DFT results

Crystal & Space group & System & Theory & Calculated energy band gap [eV] & experiment \\
\hline
Cr2GaC & R-3m & (11-20) surface, 5.7 Å film & HSE12 & 0.0 & bulk Cr2GaC (Cr2AlC type, P63/mmc): band gap 0 eV (a metal, no gap) \\
orthorhombic Mg$_{5}$Rh$_{6}$Si (magnesium rhodium silicide) & #65 & - & GGA-PBEsol & 0.0 & - \\
tetragonal Pt-Ni compound Pt$_{2}$Ni & #139 & (001) facet, 22.0 Å slab & GGA-PBEsol & 0.0 & - \\
hexagonal Zr-Rh-Ni-Ga compound Zr$_{3}$RhNi$_{2}$Ga$_{3}$ & #189 & - & vdW-DF2 & 0.0 & - \\
Ta2RuNi5 & Cmmm & - & N12 & 0.0 & - \\
trigonal Pd-Au-Ag-In compound PdAuAgIn$_{2}$ & #156 & - & r²SCAN+SOC & 0.0 & - \\
rhombohedral Cu-Al compound CuAl$_{4}$ & #166 & (11$\bar{2}$0) facet, 11.2 Å slab & HSE & 0.0 & - \\
monoclinic Au-In-Sn compound Au$_{8}$InSn$_{2}$ & #12 & (100) facet, 22.1 Å slab & GGA-PBEsol & 0.0 & - \\
orthorhombic LaAuSi (lanthanum gold silicide) & #63 & - & MS1 & 0.0 & - \\
Mn2Fe2Co3 & I4/mmm & - & PBEsol+DMFT & 0.0 & - \\
monoclinic SrAu$_{3}$Si$_{2}$ (strontium gold silicide) & #12 & (100) facet, 7.3 Å slab & HSE & 0.0 & - \\
tetragonal SrAgO$_{2}$ (strontium silver oxide) & #123 & - & HSE & 0.0 & - \\